## β-Ga₂O₃, Ge substituting for Ga, tetrahedral Ga site, charge +1, no free-carrier scattering, 1e20 defects/cm³, averaged over directions
HSE06 (partly with r2SCAN force constants) + T-matrix and Boltzmann transport results
remark: the same calculation in r2SCAN missed its lab check on dopants that give free carriers; the defect's scattering is probably a little low
k_L (T = 300 K, boundary scattering length 20 nm): 5.47 W/m·K
k_L (T = 300 K, boundary scattering length 100 nm): 8.75 W/m·K
k_L (T = 300 K, boundary scattering length 1000 nm): 13.1 W/m·K

## wurtzite GaN, Mn substituting for Ga, neutral, 4 unpaired electrons, 1e20 defects/cm³, averaged over directions
HSE06 (partly with r2SCAN force constants) + T-matrix and Boltzmann transport results
remark: the same calculation in r2SCAN missed its lab check; leaves out scattering by the defect's spin or reorientation; from a small supercell, whose images affect the defect strongly
k_L (T = 300 K, boundary scattering length 20 nm): 17.5 W/m·K
k_L (T = 300 K, boundary scattering length 100 nm): 37.6 W/m·K
k_L (T = 300 K, boundary scattering length 1000 nm): 61.6 W/m·K

## 4H-SiC (P63mc), Ni on C's site, 4H polytype, quasi-cubic (k) C site, neutral, 1e20 defects/cm³, averaged over directions
HSE06 (partly with r2SCAN force constants) + T-matrix and Boltzmann transport results
remark: the same calculation in r2SCAN missed its lab check; from a small supercell, whose images affect the defect strongly
k_L (T = 300 K, boundary scattering length 20 nm): 22.1 W/m·K
k_L (T = 300 K, boundary scattering length 100 nm): 40.5 W/m·K
k_L (T = 300 K, boundary scattering length 1000 nm): 59.5 W/m·K

## ZB GaAs, Sb substituting for As, neutral, 1e20 defects/cm³
PBEsol (partly with r2SCAN force constants) + T-matrix and Boltzmann transport results
remark: the same calculation in r2SCAN missed its lab check
κ_lat at room temperature with the defects modeled as pure mass disorder: 31.7 W/m·K
lattice thermal conductivity κ_L at room temperature including only the force-constant perturbation of the defect: 33.8 W/m·K

## α-Al₂O₃, Zn substituting for Al, charge -1, no free-carrier scattering, 1e20 defects/cm³, averaged over directions
PBEsol (partly with r2SCAN force constants) + T-matrix and Boltzmann transport results
remark: the same calculation in r2SCAN missed its lab check on dopants that give free carriers; the defect's scattering is probably a little low
lattice thermal conductivity κ_L at room temperature including only the force-constant perturbation of the defect: 33.4 W/m·K

## wurtzite ZnO, Ti substituting for Zn, charge +2, no free-carrier scattering, averaged over directions
PBEsol (partly with r2SCAN force constants) + T-matrix and Boltzmann transport results
remark: the same calculation in r2SCAN missed its lab check on dopants that give free carriers; the defect's scattering is probably a little low
lattice heat conductivity for 1 × 10¹⁷ defects per cubic centimetre at room temperature: 46.4 W/m·K
k_L (300 K, defect conc. 1e18 cm⁻³): 46.2 W/m·K
lattice heat conductivity for 1 × 10¹⁹ defects per cubic centimeter at room temperature: 44.8 W/m·K
lattice contribution to the thermal conductivity at room temperature with 1 × 10²⁰ defects per cm³: 35.8 W/m·K
lattice thermal conductivity (LTC) with 1 × 10^21 defects/cm^3 at room temperature: 17.5 W/m·K

## c-BN, Mg substituting for B, charge -1, no free-carrier scattering, 1e20 defects/cm³
HSE06 (partly with r2SCAN force constants) + T-matrix and Boltzmann transport results
remark: the same calculation in r2SCAN missed its lab check on dopants that give free carriers; the defect's scattering is probably a little low
lattice thermal conductivity κ_L at room temperature including only the force-constant perturbation of the defect: 462 W/m·K

## cubic In₂O₃, Pt substituting for In, S6-symmetric In site, charge +1, no free-carrier scattering, 1e20 defects/cm³
r2SCAN + T-matrix and Boltzmann transport results
remark: this method missed its lab check on dopants that give free carriers; the defect's scattering is probably a little low
lattice thermal conductivity κ_L at room temperature including only the force-constant perturbation of the defect: 12.8 W/m·K

## zinc-blende GaP (F-43m), B on Ga's site, neutral, 1e20 defects/cm³
r2SCAN + T-matrix and Boltzmann transport results
remark: this method missed its lab check
κ_lat at room temperature with the defects modeled as pure mass disorder: 70.6 W/m·K
lattice thermal conductivity κ_L at room temperature including only the force-constant perturbation of the defect: 75.4 W/m·K

## β-Si₃N₄, As substituting for N, 6h N site, charge +2, As relaxed off the site, like an interstitial beside a vacancy, no free-carrier scattering, averaged over directions
r2SCAN + T-matrix and Boltzmann transport results
remark: this method missed its lab check on dopants that give free carriers; the defect's scattering is probably a little low; rough, as it's largely extrapolated to long waves; this method makes the pure crystal's conductivity far too high
lattice thermal conductivity (LTC) with 1 × 10^21 defects/cm^3 at room temperature: 18.0 W/m·K

## MgO (Fm-3m), interstitial N, charge -1, no free-carrier scattering, 1e20 defects/cm³
PBEsol (partly with r2SCAN force constants) + T-matrix and Boltzmann transport results
remark: the same calculation in r2SCAN missed its lab check on dopants that give free carriers; the defect's scattering is probably a little low; rough, as an atom is too loosely held to be harmonic
k_L (T = 300 K, boundary scattering length 20 nm): 15.6 W/m·K
k_L (T = 300 K, boundary scattering length 100 nm): 23.3 W/m·K
k_L (T = 300 K, boundary scattering length 1000 nm): 28.8 W/m·K

## monoclinic ZrO₂, In substituting for Zr, charge -1, no free-carrier scattering, 1e20 defects/cm³, axes a < b < c
HSE06 (partly with r2SCAN force constants) + T-matrix and Boltzmann transport results
remark: the same calculation in r2SCAN missed its lab check on dopants that give free carriers; the defect's scattering is probably a little low; the host's anharmonic force constants fit less well than usual
lattice contribution to the thermal conductivity parallel to a at room temperature: 10.1 W/m·K
b-axis lattice thermal conductivity κ_lat at room temperature: 12.0 W/m·K
κ_lat normal to the ab plane at room temperature: 8.95 W/m·K